First-principles data

| formula | symmetry | case | experiment | theory | remark | result |
|---|---|---|---|---|---|---|
| Tl2NiGeO5 | P-1 | - | - | r2SCAN+U | - | density 8.01 g/cm³ |
| YCrMoN4 | P2_1/m | - | - | r²SCAN | - | largest atomic moment 2.30 μB; magnetisation 0.00 T; lead of parallel spins over the best other order -13 meV per magnetic atom |
| LaYMo2N6 | P21/m | - | - | r²SCAN | - | formation energy -1.10 eV/atom |
| lithium indium diselenide | Pmc2_1 | - | - | r²SCAN | - | volume 26.3 Å³/atom |
| Na4MnO4 | P-1 | double counting: following, bands: pbesol, kelvin: 600 | - | PBEsol+DMFT at 600 K, paramagnetic | - | gap of the paramagnet by DMFT 0.6 eV; paramagnet's largest lasting local moment along one axis by DMFT 2.88 μB; largest instantaneous local moment along one axis by DMFT 3.09 μB |
| cesium perchlorate | P4/ncc | - | CsClO4 (orthorhombic, Pnma): density = 3.327 g/cm³ (277 K) | r²SCAN | - | density 3.50 g/cm³; energy above competing phases 34 meV/atom; cohesive energy 2.96 eV/atom |
| Ge3MoO6 | C222_1 | - | - | r2SCAN+U | the magnetic order is undecided | magnetic moment 0.20 μB/atom |
| Ta3Mo12Co | Pm-3m | - | - | r²SCAN | - | formation energy -0.02 eV/atom |
| TaCrC | P4/nmm | - | - | r²SCAN | - | formation energy -0.43 eV/atom |
| tetragonal perovskite bismuth cobaltite | - | - | - | r²SCAN | - | formation energy -1.26 eV/atom |
| Mn4Rh2Cu2N(100) surface | I4/mmm | - | - | r²SCAN | - | work function 4.27 eV |
| WMn5Al2 | P4/mmm | - | - | r²SCAN | - | magnetic moment 0.00 μB/atom |
| NaTlBr2F2 | R-3m | - | - | G0W0 from HSE06 | - | least direct gap by G0W0 from HSE06 3.51 eV; excess of the least direct gap over the band gap by G0W0 from HSE06 0.00 eV |
| Ti3Si | Pm-3n | - | - | r²SCAN | - | shear modulus 66 GPa; Young's modulus 169 GPa |
| Sc4As3 | Pnma | (111) surface | - | r2SCAN+rVV10 | - | work function 3.28 eV |
| Y2Zn2Se5 | I4/mmm | - | - | r2SCAN+rVV10 | - | formation energy -1.32 eV/atom |
| AcRhO3 | Pnma | - | - | r²SCAN | - | calculated least direct gap 0.77 eV |
| Mn5CP2 | C2/m | - | - | r2SCAN+rVV10 | - | calculated band gap 0.00 eV |
| CoPt2Zn | P4/mmm | - | - | r²SCAN | - | formation energy -0.37 eV/atom |
| NaCuSn2F10·2H2O | P1 | - | - | r²SCAN | - | magnetic moment 0.00 μB/atom |
| IrWO5 | P-1 | - | - | r2SCAN+rVV10 | the magnetic order is undecided | lead of parallel spins over the best other order 0.0 meV per magnetic atom |
| Mo2MnB4 | Immm | (015) surface | - | r²SCAN | - | surface energy 2.21 J/m2 |
| ZrGeO | Cmcm | - | - | r²SCAN | - | density 6.62 g/cm³; cohesive energy 6.02 eV/atom; states at Fermi level 0.241 per eV per atom |
| Ni2Cu3Bi3 | P3 | - | - | r2SCAN+rVV10 | - | volume 20.0 Å³/atom |